[hybrid DFT (HSE06)] orthorhombic NbRuIrCo [Pmmm]: softest optical mode frequency at q = 0 (negative if unstable) = 150.7 cm⁻¹
[DFT (PBEsol)] tetragonal ZrCuSi2 [P4/nmm]: softest optical mode frequency at q = 0 (negative if unstable) = 143.2 cm⁻¹
[DFT (PBEsol)] tetragonal Pd8Te [I4/mmm], ε_[001] = +1%, uniaxial: softest optical mode frequency at q = 0 (negative if unstable) = 75.84 cm⁻¹
[PET-OMAD-S (machine-learned potential)] monoclinic TiVSi2 [P2/m]: softest optical mode frequency at q = 0 (negative if unstable) = 94.67 cm⁻¹
[DFT (PBEsol)] tetragonal TiNiCu2 [P4/nmm]: softest optical mode frequency at q = 0 (negative if unstable) = 95.74 cm⁻¹
[DFT (r2SCAN)] La2Ge2Se [R-3m]: softest optical mode frequency at q = 0 (negative if unstable) = 87.34 cm⁻¹
[rVV10] monoclinic GaCl2I [C2/m], 4.5 GPa: softest optical mode frequency at q = 0 (negative if unstable) = -25.05 cm⁻¹
[DFT (r2SCAN)] Sc2Au2CuAg [I4/mmm]: softest optical mode frequency at q = 0 (negative if unstable) = 44.65 cm⁻¹
[PET-OMat-S+D3(BJ) (machine-learned potential)] rhombohedral ordered In0.25Ga0.75Te0.5Se0.5 [R3m], (0001) plane strained biaxially by -0.5%: softest optical mode frequency at q = 0 (negative if unstable) = 19.82 cm⁻¹
[DFT (PBEsol)] Ta2Si [I4/mcm], -1.5% biaxial strain in the (001) plane: softest optical mode frequency at q = 0 (negative if unstable) = 98.21 cm⁻¹
[GAM] orthorhombic chromium disilicide [Fddd], (001) plane strained biaxially by +2%: softest optical mode frequency at q = 0 (negative if unstable) = 202.4 cm⁻¹
[DFT (PBEsol)] tetragonal LuInV2O8 [I-4m2]: softest optical mode frequency at q = 0 (negative if unstable) = 60.94 cm⁻¹
[DFT (PBEsol)] orthorhombic MgLi2SiSe4 [Pmn21]: softest optical mode frequency at q = 0 (negative if unstable) = 44.02 cm⁻¹, ⟨ε∞⟩ = 5.000, polarization-averaged long-wavelength refractive index = 2.236
[DFT (PBEsol)] trigonal Ba2SrCd2 [P-3m1]: softest optical mode frequency at q = 0 (negative if unstable) = 51.55 cm⁻¹, phonon-limited in-plane resistivity ρab at room temperature = 104.5 μΩ·cm, phonon resistivity ρph parallel to c at room temperature = 72.09 μΩ·cm, e-ph coupling constant = 0.654, average distance an electron travels between collisions at room temperature = 2.632 nm
[PET-OMat-S (machine-learned potential)] tetragonal Ti2ZrRh [P4/mmm]: softest optical mode frequency at q = 0 (negative if unstable) = 119.5 cm⁻¹
[DFT (r2SCAN)] Zn3PdAg [C2/c], at 7.5 GPa: softest optical mode frequency at q = 0 (negative if unstable) = 52.01 cm⁻¹
[hybrid DFT (HSE06)] orthorhombic TiMo2Al9 [Fmmm]: softest optical mode frequency at q = 0 (negative if unstable) = 121.6 cm⁻¹
[DFT (r2SCAN)] tetragonal rubidium tellurate [I4/mmm]: softest optical mode frequency at q = 0 (negative if unstable) = 99.18 cm⁻¹, mean κ_lat (T = 300 K) = 5.484 W/m-K, lattice thermal conductivity perpendicular to the c axis at room temperature = 7.348 W/m-K, mean κ_lat of the monoisotopic crystal at room temperature = 5.519 W/m-K
[DFT (PBEsol)] orthorhombic Rh2PtCu3 [Amm2], strained +2.25% in shear between [100] and [010]: softest optical mode frequency at q = 0 (negative if unstable) = 117.9 cm⁻¹
[hybrid DFT (HSE06)] Ba2AgCu [R3m], -3% biaxial strain in the (11-20) plane, other dimensions held: softest optical mode frequency at q = 0 (negative if unstable) = 47.49 cm⁻¹
[DFT (PBEsol)] BeZn3Te4 [P3m1]: softest optical mode frequency at q = 0 (negative if unstable) = 35.45 cm⁻¹
[r²SCAN+rVV10] rock-salt lead sulphide, strained +3% in shear between [110] and [001]: softest optical mode frequency at q = 0 (negative if unstable) = 47.35 cm⁻¹
[PET-OMat-S+D3(BJ) (machine-learned potential)] GeH3Cl [Cmc21], at 1.5 GPa: softest optical mode frequency at q = 0 (negative if unstable) = 50.93 cm⁻¹
[DFT (r2SCAN)] triclinic GaPOS3 [P1], ε_[001] = +2.4%, uniaxial: softest optical mode frequency at q = 0 (negative if unstable) = 91.92 cm⁻¹, ⟨ε∞⟩ = 4.366, polarization-averaged long-wavelength refractive index = 2.090